Calculated properties

NaBa2Cu3S5 (space group C2/m) | PBE | formation enthalpy: -1.02 eV atom⁻¹